Calculated properties

Within r2SCAN, CoPt$_{9}$Sn$_{2}$ (space group P4/mmm, No. 123) is found to have a mean Bader basin volume (Co) of 9.9 Å³, a mean Bader basin volume (Pt) of 16.9 Å³ and a mean Bader basin volume (Sn) of 13.4 Å³.
Within r2SCAN+U+rVV10, Tl$_{2}$Mn$_{3}$Cl$_{8}$ (space group C2/m, No. 12) is found to have a mean Bader basin volume (Tl) of 32.8 Å³, a mean Bader basin volume (Mn) of 11.4 Å³ and a mean Bader basin volume (Cl) of 30.3 Å³.
Hf$_{2}$Ti$_{4}$Al$_{3}$N$_{3}$ (space group C2/c, No. 15) was studied in r2SCAN, where its mean Bader basin volume (Hf) equals 14.9 Å³, its mean Bader basin volume (Ti) equals 9.9 Å³, its mean Bader basin volume (Al) equals 20.3 Å³ and its mean Bader basin volume (N) equals 11.4 Å³.
MnTaTe4 (space group P-3m1) was studied in r2SCAN+rVV10, where its mean Bader basin volume (Mn) equals 11.9 Å³, its mean Bader basin volume (Ta) equals 15.9 Å³ and its mean Bader basin volume (Te) equals 34.0 Å³.
Li$_{2}$YNpF$_{8}$ (space group I-4, No. 82) was studied in r2SCAN+U, where its mean Bader basin volume (Li) equals 3.1 Å³, its mean Bader basin volume (Y) equals 11.7 Å³, its mean Bader basin volume (Np) equals 17.8 Å³ and its mean Bader basin volume (F) equals 14.6 Å³.
Ra$_{2}$ZnTeO$_{6}$ (space group Fm-3m, No. 225) was studied in r2SCAN, where its mean Bader basin volume (Ra) equals 23.7 Å³, its mean Bader basin volume (Zn) equals 9.3 Å³, its mean Bader basin volume (Te) equals 8.6 Å³ and its mean Bader basin volume (O) equals 12.8 Å³.
Within r2SCAN, Ta$_{3}$Ga$_{2}$C (space group P4$_{1}$32, No. 213) is found to have a mean Bader basin volume (Ta) of 14.7 Å³, a mean Bader basin volume (Ga) of 15.8 Å³ and a mean Bader basin volume (C) of 11.0 Å³.
TaNbAuZn (space group Cmm2, No. 35) was studied in r2SCAN, where its mean Bader basin volume (Ta) equals 17.6 Å³, its mean Bader basin volume (Nb) equals 16.0 Å³, its mean Bader basin volume (Au) equals 19.6 Å³ and its mean Bader basin volume (Zn) equals 13.9 Å³.
indium monotelluride (InTe) (space group P6$_{3}$/mmc, No. 194) was studied in r2SCAN+rVV10, where its mean Bader basin volume (In) equals 27.6 Å³ and its mean Bader basin volume (Te) equals 44.2 Å³.
Within r2SCAN, La$_{2}$OS$_{2}$ (space group Pnma, No. 62) is found to have a mean Bader basin volume (La) of 20.5 Å³, a mean Bader basin volume (O) of 13.3 Å³ and a mean Bader basin volume (S) of 31.2 Å³.
Within r2SCAN, La$_{2}$VPt$_{3}$Ge$_{4}$ (space group P-4m2, No. 115) is found to have a mean Bader basin volume (La) of 21.2 Å³, a mean Bader basin volume (V) of 13.2 Å³, a mean Bader basin volume (Pt) of 23.7 Å³ and a mean Bader basin volume (Ge) of 17.2 Å³.
C$_{6}$H$_{8}$Na$_{2}$O$_{11}$S$_{2}$ (space group P-1, No. 2) was studied in r2SCAN+rVV10, where its mean Bader basin volume (Na) equals 8.3 Å³, its mean Bader basin volume (H) equals 2.3 Å³, its mean Bader basin volume (C) equals 8.7 Å³, its mean Bader basin volume (O) equals 16.6 Å³ and its mean Bader basin volume (S) equals 4.9 Å³.